Relaxed structures from a DFT study of GaMe3 adsorbed on bare monoclinic WO3(001)

They can include metastable forms and reference structures, such as a clean host or a free molecule. Learned potentials proposed many of the starting structures, and made any amorphous part.

A slab (C3GaH9O96W32), relaxed in r2SCAN+rVV10 with the first 64 atoms held:
141
Lattice="10.4162 0 0 -0.0416 10.4161 0 0 0 37" pbc="T T F"
O 4.424 1.112 5
O 9.318 1.441 5.007
O 9.612 6.32 5
O 4.089 6.649 5.007
W 4.149 1.048 6.661
W 9.277 1.123 6.662
O 8.126 4.812 6.746
O 2.88 4.854 6.699
W 4.048 6.331 6.662
W 9.336 6.256 6.661
O 2.897 10.02 6.746
O 8.067 10.062 6.699
O 2.665 2.281 6.782
O 5.561 5.127 6.781
O 7.852 7.489 6.782
O 0.332 10.335 6.781
O 7.856 2.3 7.171
O 0.109 2.528 7.24
O 5.28 2.561 7.194
O 0.368 5.108 7.168
O 2.628 7.508 7.171
O 5.297 7.737 7.24
O 0.051 7.769 7.194
O 5.555 10.316 7.168
W 1.564 3.659 7.407
W 6.673 3.763 7.408
W 6.751 8.867 7.407
W 1.444 8.971 7.408
O 9.296 0.739 8.964
O 3.805 1.02 8.976
O 4.067 5.947 8.964
O 8.992 6.228 8.976
O 1.916 3.687 9.095
O 6.723 4.072 9.104
O 7.103 8.895 9.095
O 1.494 9.28 9.104
W 4.215 0.994 10.665
W 9.344 1.102 10.664
O 0.459 2.131 10.727
O 5.624 2.179 10.667
O 8.207 2.538 10.728
O 0.05 4.708 10.725
W 9.402 6.202 10.665
W 4.115 6.31 10.664
O 5.646 7.339 10.727
O 0.395 7.387 10.667
O 2.978 7.746 10.728
O 5.237 9.916 10.725
O 3.039 2.491 11.233
O 5.211 4.751 11.222
O 2.626 5.152 11.223
O 8.226 7.699 11.233
O -0.018 9.959 11.222
O 7.813 10.36 11.223
W 1.601 3.622 11.293
W 6.707 3.693 11.293
O 7.883 5.107 11.284
W 6.788 8.83 11.293
W 1.478 8.902 11.293
O 2.654 10.315 11.284
O 4.554 1.029 12.857
O 9.432 1.367 12.868
O 9.741 6.237 12.857
O 4.203 6.575 12.868
O 6.732 3.254 12.977
O 1.203 3.59 12.988
O 1.509 8.46 12.977
O 6.394 8.798 12.99
W 9.464 0.924 14.55
W 9.335 6.191 14.549
W 4.151 0.989 14.55
O 2.723 2.134 14.613
O 3.063 4.725 14.558
O 8.317 4.668 14.599
O 5.738 5.089 14.643
W 4.231 6.135 14.558
O 7.909 7.339 14.62
O 3.094 9.883 14.614
O 8.258 9.922 14.557
O 0.514 10.295 14.61
O 7.964 2.08 15.099
O 5.293 2.494 15.126
O 0.484 5.126 15.112
O 2.74 7.303 15.119
O 0.063 7.697 15.121
O 5.68 10.338 15.108
O 0.132 2.445 15.179
W 6.82 3.511 15.179
W 1.54 3.623 15.177
O 5.323 7.659 15.184
W 1.582 8.724 15.172
W 6.729 8.834 15.177
O 9.455 0.558 16.732
O 3.856 0.927 16.744
O 9.019 6.105 16.732
O 4.207 5.775 16.759
O 1.954 3.602 16.865
O 6.908 3.858 16.88
O 7.139 8.83 16.875
O 1.617 9.114 16.866
W 4.193 0.948 18.436
W 9.531 0.869 18.428
W 9.378 6.14 18.419
W 4.294 6.084 18.462
O 0.507 2.047 18.624
O 5.671 2.052 18.616
O 0.407 7.284 18.579
O 5.696 7.274 18.577
O 3.074 7.564 18.571
O 8.342 2.32 18.717
O 0.147 4.697 18.663
O 5.331 9.899 18.678
O 5.383 4.66 18.986
O 8.288 7.552 19.024
O 3.117 2.353 19.053
O 2.798 5.035 19.085
W 1.664 8.69 19.132
W 6.828 8.789 19.125
O 0.127 9.897 19.072
O 2.805 10.198 19.116
O 7.993 10.238 19.085
W 6.894 3.482 19.179
W 1.638 3.584 19.172
O 8.05 4.981 19.152
H 3.913 7.115 20.607
O 6.818 3.209 20.842
O 1.347 3.506 20.832
O 1.667 8.342 20.785
O 6.541 8.675 20.809
H 5.344 6.044 21.02
C 4.493 6.617 21.391
H 3.776 10.008 21.482
H 3.822 5.945 21.927
C 4.268 9.847 22.444
Ga 5.231 8.133 22.478
H 4.992 0.261 22.64
H 3.487 9.871 23.208
H 7.207 6.861 23.505
C 6.559 7.672 23.841
H 7.18 8.532 24.094
H 6.062 7.34 24.755

A slab (C3GaH9O96W32), relaxed in r2SCAN+rVV10 with the first 64 atoms held:
141
Lattice="10.4162 0 0 -0.0416 10.4161 0 0 0 37" pbc="T T F"
O 4.424 1.112 5
O 9.318 1.441 5.007
O 9.612 6.32 5
O 4.089 6.649 5.007
W 4.149 1.048 6.661
W 9.277 1.123 6.662
O 8.126 4.812 6.746
O 2.88 4.854 6.699
W 4.048 6.331 6.662
W 9.336 6.256 6.661
O 2.897 10.02 6.746
O 8.067 10.062 6.699
O 2.665 2.281 6.782
O 5.561 5.127 6.781
O 7.852 7.489 6.782
O 0.332 10.335 6.781
O 7.856 2.3 7.171
O 0.109 2.528 7.24
O 5.28 2.561 7.194
O 0.368 5.108 7.168
O 2.628 7.508 7.171
O 5.297 7.737 7.24
O 0.051 7.769 7.194
O 5.555 10.316 7.168
W 1.564 3.659 7.407
W 6.673 3.763 7.408
W 6.751 8.867 7.407
W 1.444 8.971 7.408
O 9.296 0.739 8.964
O 3.805 1.02 8.976
O 4.067 5.947 8.964
O 8.992 6.228 8.976
O 1.916 3.687 9.095
O 6.723 4.072 9.104
O 7.103 8.895 9.095
O 1.494 9.28 9.104
W 4.215 0.994 10.665
W 9.344 1.102 10.664
O 0.459 2.131 10.727
O 5.624 2.179 10.667
O 8.207 2.538 10.728
O 0.05 4.708 10.725
W 9.402 6.202 10.665
W 4.115 6.31 10.664
O 5.646 7.339 10.727
O 0.395 7.387 10.667
O 2.978 7.746 10.728
O 5.237 9.916 10.725
O 3.039 2.491 11.233
O 5.211 4.751 11.222
O 2.626 5.152 11.223
O 8.226 7.699 11.233
O -0.018 9.959 11.222
O 7.813 10.36 11.223
W 1.601 3.622 11.293
W 6.707 3.693 11.293
O 7.883 5.107 11.284
W 6.788 8.83 11.293
W 1.478 8.902 11.293
O 2.654 10.315 11.284
O 4.554 1.029 12.857
O 9.432 1.367 12.868
O 9.741 6.237 12.857
O 4.203 6.575 12.868
O 6.738 3.251 12.976
O 1.208 3.59 12.99
O 1.503 8.463 12.976
O 6.39 8.798 12.988
W 4.148 0.982 14.549
W 4.235 6.132 14.55
W 9.46 0.927 14.558
O 2.721 2.13 14.62
O 3.071 4.714 14.557
O 8.323 4.675 14.614
O 5.743 5.087 14.609
W 9.338 6.197 14.55
O 7.91 7.342 14.612
O 3.089 9.875 14.598
O 8.251 9.932 14.557
O 0.509 10.297 14.643
O 7.969 2.094 15.118
O 5.292 2.489 15.121
O 0.493 5.13 15.107
O 2.735 7.287 15.098
O 0.064 7.702 15.126
O 5.672 10.334 15.112
O 0.136 2.451 15.184
W 6.811 3.516 15.171
W 1.542 3.626 15.177
O 5.319 7.653 15.179
W 1.591 8.719 15.178
W 6.727 8.831 15.177
O 3.833 0.896 16.732
O 4.227 5.765 16.732
O 9.043 6.134 16.744
O 9.435 0.567 16.758
O 1.953 3.622 16.875
O 6.847 3.907 16.866
O 7.142 8.81 16.864
O 1.681 9.066 16.879
W 4.192 0.932 18.419
W 4.303 6.076 18.428
W 9.381 6.156 18.436
W 9.525 0.876 18.461
O 0.511 2.065 18.573
O 5.637 2.076 18.578
O 8.303 2.356 18.569
O 0.444 7.259 18.615
O 5.695 7.255 18.623
O 0.144 4.689 18.677
O 3.114 7.527 18.717
O 5.335 9.904 18.663
O 3.101 2.344 19.024
O 0.155 9.866 18.982
W 6.896 3.482 19.132
W 1.641 3.581 19.124
O 5.357 4.688 19.072
O 2.806 5.029 19.086
O 8.036 4.989 19.119
O 8.306 7.561 19.052
O 7.986 10.243 19.084
W 1.667 8.69 19.178
W 6.826 8.792 19.171
O 2.822 10.189 19.152
H 9.147 1.91 20.603
O 6.897 3.132 20.785
O 1.352 3.465 20.808
O 1.588 8.417 20.841
O 6.535 8.714 20.831
H 0.157 0.826 21.004
C 9.724 1.397 21.38
H 9.017 4.786 21.503
H 9.05 0.724 21.909
Ga 0.054 2.902 22.48
C 9.497 4.61 22.469
H 10.17 5.441 22.689
H 8.705 4.612 23.221
H 2.047 1.624 23.463
C 1.396 2.422 23.822
H 2.012 3.282 24.09
H 0.909 2.067 24.733

A slab (C3GaH9O96W32), relaxed in r2SCAN+rVV10 with the first 64 atoms held:
141
Lattice="10.4162 0 0 -0.0416 10.4161 0 0 0 37" pbc="T T F"
O 4.424 1.112 5
O 9.318 1.441 5.007
O 9.612 6.32 5
O 4.089 6.649 5.007
W 4.149 1.048 6.661
W 9.277 1.123 6.662
O 8.126 4.812 6.746
O 2.88 4.854 6.699
W 4.048 6.331 6.662
W 9.336 6.256 6.661
O 2.897 10.02 6.746
O 8.067 10.062 6.699
O 2.665 2.281 6.782
O 5.561 5.127 6.781
O 7.852 7.489 6.782
O 0.332 10.335 6.781
O 7.856 2.3 7.171
O 0.109 2.528 7.24
O 5.28 2.561 7.194
O 0.368 5.108 7.168
O 2.628 7.508 7.171
O 5.297 7.737 7.24
O 0.051 7.769 7.194
O 5.555 10.316 7.168
W 1.564 3.659 7.407
W 6.673 3.763 7.408
W 6.751 8.867 7.407
W 1.444 8.971 7.408
O 9.296 0.739 8.964
O 3.805 1.02 8.976
O 4.067 5.947 8.964
O 8.992 6.228 8.976
O 1.916 3.687 9.095
O 6.723 4.072 9.104
O 7.103 8.895 9.095
O 1.494 9.28 9.104
W 4.215 0.994 10.665
W 9.344 1.102 10.664
O 0.459 2.131 10.727
O 5.624 2.179 10.667
O 8.207 2.538 10.728
O 0.05 4.708 10.725
W 9.402 6.202 10.665
W 4.115 6.31 10.664
O 5.646 7.339 10.727
O 0.395 7.387 10.667
O 2.978 7.746 10.728
O 5.237 9.916 10.725
O 3.039 2.491 11.233
O 5.211 4.751 11.222
O 2.626 5.152 11.223
O 8.226 7.699 11.233
O -0.018 9.959 11.222
O 7.813 10.36 11.223
W 1.601 3.622 11.293
W 6.707 3.693 11.293
O 7.883 5.107 11.284
W 6.788 8.83 11.293
W 1.478 8.902 11.293
O 2.654 10.315 11.284
O 4.554 1.029 12.857
O 9.432 1.367 12.868
O 9.741 6.237 12.857
O 4.203 6.575 12.868
O 6.738 3.251 12.976
O 1.208 3.59 12.99
O 1.502 8.463 12.977
O 6.39 8.798 12.988
W 4.148 0.982 14.549
W 4.235 6.132 14.55
W 9.46 0.927 14.558
O 2.721 2.13 14.621
O 3.071 4.714 14.557
O 8.322 4.675 14.614
O 5.743 5.087 14.61
W 9.338 6.197 14.55
O 7.91 7.342 14.613
O 3.088 9.875 14.598
O 8.25 9.932 14.557
O 0.509 10.297 14.643
O 7.969 2.094 15.118
O 5.292 2.489 15.121
O 0.493 5.13 15.107
O 2.735 7.287 15.098
O 0.064 7.702 15.126
O 5.672 10.334 15.112
O 0.136 2.451 15.184
W 6.811 3.516 15.172
W 1.542 3.626 15.177
O 5.319 7.653 15.179
W 1.591 8.719 15.179
W 6.727 8.831 15.177
O 3.833 0.896 16.732
O 4.226 5.765 16.731
O 9.043 6.134 16.744
O 9.434 0.567 16.758
O 1.952 3.622 16.875
O 6.846 3.907 16.867
O 7.142 8.81 16.864
O 1.68 9.066 16.879
W 4.192 0.931 18.419
W 4.301 6.077 18.428
W 9.381 6.156 18.436
W 9.523 0.876 18.462
O 0.509 2.065 18.575
O 5.636 2.076 18.579
O 8.302 2.355 18.571
O 0.443 7.26 18.615
O 5.694 7.255 18.623
O 0.143 4.689 18.678
O 3.113 7.527 18.716
O 5.335 9.904 18.662
O 3.1 2.343 19.024
O 0.154 9.868 18.984
W 6.894 3.483 19.133
W 1.641 3.58 19.125
O 5.356 4.689 19.073
O 2.805 5.029 19.086
O 8.035 4.989 19.118
O 8.305 7.56 19.053
O 7.985 10.242 19.085
W 1.665 8.691 19.178
W 6.826 8.791 19.171
O 2.822 10.189 19.153
H 9.146 1.907 20.607
O 6.896 3.134 20.785
O 1.352 3.465 20.809
O 1.588 8.416 20.841
O 6.534 8.713 20.831
H 0.158 0.83 21.016
C 9.724 1.402 21.389
H 9.006 4.787 21.492
H 9.051 0.731 21.922
Ga 0.05 2.914 22.48
C 9.498 4.625 22.454
H 10.178 5.457 22.653
H 8.716 4.644 23.217
H 2.04 1.647 23.487
C 1.386 2.448 23.834
H 1.999 3.311 24.097
H 0.894 2.101 24.746

A slab (C3GaH9O96W32), relaxed in r2SCAN+rVV10 with the first 64 atoms held:
141
Lattice="10.4162 0 0 -0.0416 10.4161 0 0 0 37" pbc="T T F"
O 4.424 1.112 5
O 9.318 1.441 5.007
O 9.612 6.32 5
O 4.089 6.649 5.007
W 4.149 1.048 6.661
W 9.277 1.123 6.662
O 8.126 4.812 6.746
O 2.88 4.854 6.699
W 4.048 6.331 6.662
W 9.336 6.256 6.661
O 2.897 10.02 6.746
O 8.067 10.062 6.699
O 2.665 2.281 6.782
O 5.561 5.127 6.781
O 7.852 7.489 6.782
O 0.332 10.335 6.781
O 7.856 2.3 7.171
O 0.109 2.528 7.24
O 5.28 2.561 7.194
O 0.368 5.108 7.168
O 2.628 7.508 7.171
O 5.297 7.737 7.24
O 0.051 7.769 7.194
O 5.555 10.316 7.168
W 1.564 3.659 7.407
W 6.673 3.763 7.408
W 6.751 8.867 7.407
W 1.444 8.971 7.408
O 9.296 0.739 8.964
O 3.805 1.02 8.976
O 4.067 5.947 8.964
O 8.992 6.228 8.976
O 1.916 3.687 9.095
O 6.723 4.072 9.104
O 7.103 8.895 9.095
O 1.494 9.28 9.104
W 4.215 0.994 10.665
W 9.344 1.102 10.664
O 0.459 2.131 10.727
O 5.624 2.179 10.667
O 8.207 2.538 10.728
O 0.05 4.708 10.725
W 9.402 6.202 10.665
W 4.115 6.31 10.664
O 5.646 7.339 10.727
O 0.395 7.387 10.667
O 2.978 7.746 10.728
O 5.237 9.916 10.725
O 3.039 2.491 11.233
O 5.211 4.751 11.222
O 2.626 5.152 11.223
O 8.226 7.699 11.233
O -0.018 9.959 11.222
O 7.813 10.36 11.223
W 1.601 3.622 11.293
W 6.707 3.693 11.293
O 7.883 5.107 11.284
W 6.788 8.83 11.293
W 1.478 8.902 11.293
O 2.654 10.315 11.284
O 4.554 1.029 12.857
O 9.432 1.367 12.868
O 9.741 6.237 12.857
O 4.203 6.575 12.868
O 6.738 3.252 12.976
O 1.201 3.589 12.988
O 1.509 8.465 12.979
O 6.391 8.791 12.987
W 9.46 0.918 14.549
W 4.236 6.126 14.549
O 8.252 9.922 14.545
W 4.156 0.988 14.55
O 2.721 2.127 14.603
O 3.068 4.718 14.551
O 8.326 4.67 14.613
O 5.746 5.088 14.619
W 9.346 6.191 14.558
O 7.918 7.338 14.635
O 3.094 9.88 14.613
O 0.513 10.293 14.63
O 7.965 2.083 15.109
O 5.292 2.497 15.121
O 0.495 5.124 15.117
O 2.74 7.295 15.113
O 0.074 7.701 15.13
O 5.678 10.338 15.097
O 0.129 2.442 15.182
W 6.821 3.514 15.177
W 1.541 3.612 15.171
O 5.319 7.652 15.179
W 1.595 8.722 15.179
W 6.725 8.829 15.177
O 9.425 0.538 16.723
O 3.859 0.921 16.74
O 4.229 5.757 16.732
O 9.053 6.114 16.767
O 1.977 3.573 16.854
O 6.88 3.887 16.874
O 7.113 8.837 16.869
O 1.666 9.095 16.885
W 9.485 0.849 18.419
W 4.221 0.973 18.427
W 4.269 6.054 18.432
W 9.42 6.171 18.46
O 0.452 7.305 18.527
O 0.492 2.019 18.634
O 5.668 2.089 18.568
O 0.17 4.672 18.585
O 8.334 2.333 18.655
O 5.654 7.264 18.661
O 3.092 7.537 18.664
O 5.327 9.923 18.724
O 8.276 7.575 18.976
O 0.133 9.881 19.027
O 3.114 2.334 19.069
W 1.606 3.548 19.14
O 5.374 4.689 19.055
O 2.802 5.014 19.063
O 8.057 4.982 19.14
W 1.682 8.728 19.121
O 2.818 10.197 19.134
O 7.989 10.243 19.103
W 6.917 3.516 19.169
W 6.802 8.767 19.18
H 0.086 5.796 20.59
O 6.864 3.175 20.82
O 1.304 3.521 20.8
O 1.598 8.386 20.796
O 6.579 8.669 20.849
H 9.356 7.147 21.058
C 9.982 6.321 21.397
H 2.946 5.617 21.563
H 9.361 5.593 21.92
C 2.779 6.15 22.502
Ga 1.06 7.105 22.485
H 3.605 6.844 22.672
H 2.802 5.405 23.3
H 10.188 9.113 23.423
C 0.567 8.468 23.801
H 1.424 9.089 24.067
H 0.202 7.996 24.716

A slab (C3GaH9O96W32), relaxed in r2SCAN+rVV10 with the first 64 atoms held:
141
Lattice="10.4162 0 0 -0.0416 10.4161 0 0 0 37" pbc="T T F"
O 4.424 1.112 5
O 9.318 1.441 5.007
O 9.612 6.32 5
O 4.089 6.649 5.007
W 4.149 1.048 6.661
W 9.277 1.123 6.662
O 8.126 4.812 6.746
O 2.88 4.854 6.699
W 4.048 6.331 6.662
W 9.336 6.256 6.661
O 2.897 10.02 6.746
O 8.067 10.062 6.699
O 2.665 2.281 6.782
O 5.561 5.127 6.781
O 7.852 7.489 6.782
O 0.332 10.335 6.781
O 7.856 2.3 7.171
O 0.109 2.528 7.24
O 5.28 2.561 7.194
O 0.368 5.108 7.168
O 2.628 7.508 7.171
O 5.297 7.737 7.24
O 0.051 7.769 7.194
O 5.555 10.316 7.168
W 1.564 3.659 7.407
W 6.673 3.763 7.408
W 6.751 8.867 7.407
W 1.444 8.971 7.408
O 9.296 0.739 8.964
O 3.805 1.02 8.976
O 4.067 5.947 8.964
O 8.992 6.228 8.976
O 1.916 3.687 9.095
O 6.723 4.072 9.104
O 7.103 8.895 9.095
O 1.494 9.28 9.104
W 4.215 0.994 10.665
W 9.344 1.102 10.664
O 0.459 2.131 10.727
O 5.624 2.179 10.667
O 8.207 2.538 10.728
O 0.05 4.708 10.725
W 9.402 6.202 10.665
W 4.115 6.31 10.664
O 5.646 7.339 10.727
O 0.395 7.387 10.667
O 2.978 7.746 10.728
O 5.237 9.916 10.725
O 3.039 2.491 11.233
O 5.211 4.751 11.222
O 2.626 5.152 11.223
O 8.226 7.699 11.233
O -0.018 9.959 11.222
O 7.813 10.36 11.223
W 1.601 3.622 11.293
W 6.707 3.693 11.293
O 7.883 5.107 11.284
W 6.788 8.83 11.293
W 1.478 8.902 11.293
O 2.654 10.315 11.284
O 4.554 1.029 12.857
O 9.432 1.367 12.868
O 9.741 6.237 12.857
O 4.203 6.575 12.868
O 6.741 3.237 12.974
O 1.221 3.596 12.992
O 1.523 8.462 12.997
O 6.406 8.799 12.991
W 4.277 6.132 14.55
W 9.471 0.947 14.557
W 4.185 1.003 14.559
O 2.73 2.123 14.638
O 3.081 4.722 14.588
O 8.338 4.656 14.607
O 5.766 5.075 14.569
W 9.352 6.179 14.554
O 7.922 7.329 14.646
O 3.098 9.875 14.631
O 8.265 9.925 14.589
O 0.523 10.297 14.617
O 7.961 2.078 15.114
O 0.137 2.459 15.147
O 5.292 2.492 15.134
O 0.497 5.133 15.121
O 2.733 7.296 15.11
O 0.086 7.715 15.096
W 1.609 8.721 15.069
O 5.677 10.333 15.107
W 6.833 3.52 15.171
W 1.568 3.626 15.188
O 5.327 7.654 15.15
W 6.755 8.835 15.192
O 9.485 0.616 16.714
O 4.329 5.761 16.698
O 3.842 0.866 16.783
O 9.065 6.153 16.75
O 1.944 3.575 16.886
O 6.879 3.921 16.858
O 7.098 8.815 16.895
O 1.635 9.088 16.879
W 9.463 0.901 18.418
W 4.297 6.062 18.399
W 4.214 0.967 18.468
O 5.644 2.111 18.542
W 9.342 6.12 18.453
O 3.107 7.592 18.459
O 8.304 2.358 18.59
O 0.187 4.734 18.672
O 0.464 2.071 18.816
O 0.473 7.267 18.778
O 5.65 7.298 18.798
W 1.63 8.697 18.762
O 5.326 9.955 18.832
O 0.165 9.876 18.914
O 5.408 4.714 19.048
O 3.114 2.341 19.136
O 2.85 5.067 19.05
O 8.308 7.564 19.066
O 8.03 10.252 19.1
W 6.867 3.485 19.169
W 1.619 3.583 19.206
O 8.075 4.975 19.156
W 6.817 8.77 19.252
O 2.744 10.231 19.295
O 1.772 8.507 20.747
O 6.851 3.137 20.823
O 1.411 3.663 20.886
O 6.662 8.739 20.935
Ga 2.306 0.019 21.274
H 1.184 6.608 21.308
H 10.172 0.02 21.404
H 0.384 1.688 21.529
H 10.343 7.872 21.467
C 0.991 7.647 21.582
H 4.563 1.096 21.666
H 4.677 9.75 21.745
C 0.547 0.649 21.813
C 4.087 0.176 22.023
H 1.288 7.807 22.619
H 0.492 0.599 22.903
H 4.048 0.247 23.111
